* K2NaIrH6 [Fm-3m], +1.6% biaxial strain in the (110) plane: DFT-LDA energy relative to the unstrained structure 1.280 meV atom⁻¹, average in-plane stress (tensile positive) 1.173 GPa
* 4H-ZnS, +2.4% [11-20] uniaxial strain, lateral dimensions fixed: AM05 energy relative to the unstrained structure 4.058 meV atom⁻¹, uniaxial stress (tension positive) 2.871 GPa
* L11 PtCu [R-3m], +4.5% isotropic strain within the (11-20) plane: MEAM (force field) energy relative to the unstrained structure 42.05 meV atom⁻¹, average in-plane stress (tensile positive) 10.34 GPa
* zinc-blende BP [F-43m], +2% uniaxial strain along [110], other dimensions held: GFN1-xTB (tight binding) energy relative to the unstrained structure 5.143 meV atom⁻¹, uniaxial stress (tension positive) 6.733 GPa
* Al3NAs2 [I-4m2], +4.5% biaxial strain in the (001) plane, other dimensions held: DFT-LDA energy relative to the unstrained structure 48.28 meV atom⁻¹, average in-plane stress (tensile positive) 9.163 GPa
* BeO2 [Pa-3], -1% isotropic strain within the (001) plane: r2SCAN meta-GGA energy relative to the unstrained structure 1.577 meV atom⁻¹, average in-plane stress (tensile positive) -3.973 GPa
* Pt2Cu5Ni [I4/mmm], -1% biaxial strain in the (100) plane: BEEF-vdW energy relative to the unstrained structure 2.104 meV atom⁻¹, average in-plane stress (tensile positive) -2.480 GPa
* Si3Se4 [Pbam], ε_[010] = -0.8%, uniaxial: r2SCAN meta-GGA energy relative to the unstrained structure 3.781 meV atom⁻¹, uniaxial stress (tension positive) -0.918 GPa
* AlPS4 [I-4], +0.5% isotropic strain within the (001) plane: DFT-LDA energy relative to the unstrained structure 0.070 meV atom⁻¹, average in-plane stress (tensile positive) 0.102 GPa
* Zn6S3Se2Te [P3m1], +0.75% biaxial strain in the (0001) plane: Stillinger-Weber (force field) energy relative to the unstrained structure 1.364 meV atom⁻¹, average in-plane stress (tensile positive) 1.291 GPa
* ordered AlAs0.25Sb0.75 [P3m1], +3% [0001] uniaxial strain, lateral dimensions fixed: DFT (PBEsol) energy relative to the unstrained structure 8.669 meV atom⁻¹, uniaxial stress (tension positive) 3.321 GPa
* high-pressure clinoenstatite (MgSiO3), -0.75% isotropic strain within the (001) plane: AM05 energy relative to the unstrained structure 0.970 meV atom⁻¹, average in-plane stress (tensile positive) -1.673 GPa
* InGeCrF6 [P3], ε_[11-20] = -0.75%, uniaxial: r²SCAN+rVV10 (remark: doubtful) energy relative to the unstrained structure 0.154 meV atom⁻¹, uniaxial stress (tension positive) -0.424 GPa
* Ca3MgO4 [Cmmm], ε_[001] = -0.8%, uniaxial: BEEF-vdW energy relative to the unstrained structure 0.527 meV atom⁻¹, uniaxial stress (tension positive) -1.432 GPa
* ordered Mg0.5Cd0.5S0.5Se0.5 [P3m1], +3% (0001) biaxial strain, out-of-plane dimension fixed: r2SCAN meta-GGA energy relative to the unstrained structure 17.06 meV atom⁻¹, average in-plane stress (tensile positive) 3.318 GPa
* rutile SnO2 [P4_2/mnm], shear strain of +1.5% between the [100] and [001] directions: PET-OMat-S+D3(BJ) (machine-learned potential) energy relative to the unstrained structure 0.775 meV atom⁻¹, tangential stress 1.325 GPa